## Zn2NiTeO6 [C2/c]
HSE06 hybrid DFT results
electronic permittivity: 4.06
refractive index: 2.02
birefringence: 0.074
reflectance below the gap: 0.113
electronic polarisability: 13.1 Å³ per formula unit

## SrPt4P6 [C2/c]
r2SCAN + SOC results
remark: The undoped crystal's own electrons and holes change the coefficient by 10 μV/K or more up to 10¹⁸ per cm³ at 600 K and up to 10¹⁹ at 900 K, and the second set's often at heavier doping and lower temperature too. Those values, of which some even have their sign reversed, hang on the gap, and on giving electrons and holes the same relaxation time. r2SCAN usually makes a gap too narrow. HSE06 gives these bands a gap of 0.84 eV
undoped Seebeck coefficient (best conducting, 300 K): -549 μV/K
undoped Seebeck coefficient (best conducting, 600 K): -341 μV/K
undoped Seebeck coefficient (best conducting, 900 K): -258 μV/K
undoped Seebeck coefficient (second, 300 K): -82 μV/K
undoped Seebeck coefficient (second, 600 K): -4 μV/K
undoped Seebeck coefficient (second, 900 K): -5 μV/K

## ScWN3 [P21/m]
r2SCAN meta-GGA results
vibrational free energy (50 K): 77 meV/atom
vibrational free energy (100 K): 76 meV/atom
vibrational free energy (200 K): 68 meV/atom
vibrational free energy (298 K): 53 meV/atom
vibrational free energy (600 K): -26 meV/atom
vibrational free energy (1000 K): -184 meV/atom

## Ag2TiI6O18 [R-3]
r2SCAN meta-GGA results
mean phonon frequency (Ag): 55 cm-1
mean phonon frequency (Ti): 294 cm-1
mean phonon frequency (I): 189 cm-1
mean phonon frequency (O): 406 cm-1

## ReTeS [F-43m]
r2SCAN meta-GGA results
rms displacement along one axis at 0 K (Re): 0.026 Å
rms displacement along one axis at 0 K (Te): 0.033 Å
rms displacement along one axis at 0 K (S): 0.044 Å

## Mg2Cd2TeSe3 [C2], mobile holes (h⁺)
r2SCAN + SOC results
highest power factor over relaxation time (300 K): 8.4 ×10¹⁰ W/(m K² s)
highest power factor over relaxation time (600 K): 25 ×10¹⁰ W/(m K² s)
highest power factor over relaxation time (900 K): 38 ×10¹⁰ W/(m K² s)

## CdAlSbS [R3m]
r2SCAN + SOC results
remark: The undoped crystal's own electrons and holes change the coefficient by 10 μV/K or more up to 10¹⁸ per cm³ at 600 K and up to 10¹⁹ at 900 K, and the second set's often at heavier doping and lower temperature too. Those values hang on the gap, and on giving electrons and holes the same relaxation time. r2SCAN usually makes a gap too narrow. HSE06 gives these bands a gap of 0.83 eV
undoped Seebeck coefficient (a, 300 K): 99 μV/K
undoped Seebeck coefficient (a, 600 K): 38 μV/K
undoped Seebeck coefficient (a, 900 K): 18 μV/K
undoped Seebeck coefficient (c, 300 K): -866 μV/K
undoped Seebeck coefficient (c, 600 K): -511 μV/K
undoped Seebeck coefficient (c, 900 K): -389 μV/K

## K2GeAs2 [Ibam], mobile holes (h⁺)
HSE06 + SOC results
highest power factor over relaxation time (300 K): 8.9 ×10¹⁰ W/(m K² s)
highest power factor over relaxation time (600 K): 21 ×10¹⁰ W/(m K² s)
highest power factor over relaxation time (900 K): 29 ×10¹⁰ W/(m K² s)